First-principles data

Task: estimate the HISS result for W_Ga defect near the interface between amorphous Al₂O₃ and the amorphous InGaZnO₄ beneath it (within non-crystalline InGaZnO₄, 0.5 Å from interface no. 1) (remark: one site in one model; shallow levels aren't counted; includes a wider rearrangement of the stack).
Answer: stable charge state across the a-InGaZnO₄ band gap 3 e

Q: What does r2SCAN meta-GGA give for an O vacancy with added S near the interface of amorphous SiO2 on amorphous InGaZnO4 (model 2) (5.7 Å into the amorphous SiO2 from interface 1) (remark: one site in one model; shallow levels aren't counted)?
A: The stable charge state across the a-InGaZnO₄ band gap is 0.00 e.

Task: estimate the HISS result for missing O atom near the interface of amorphous HfO₂ with amorphous InGaZnO₄ (a-InGaZnO₄ side, 2.4 Å from interface 1, local coordination 1 Ga + 2 In + 1 Zn) (remark: one site in one model; shallow levels aren't counted; includes a wider rearrangement of the stack; a lower structure may be missing).
Answer: stable charge state across the a-InGaZnO₄ band gap 2 e